## rock salt ScN, ε_biax = +3% in the (110) plane
HSE06 results
lowest q = 0 optical phonon frequency ν_opt (minus sign if imaginary): 219.6 cm-1

## Cd₃ZnSe₃Te in Cm, at 1.5 GPa
PBEsol results
remark: without LO-TO splitting
highest optical phonon frequency at Γ: 207 cm-1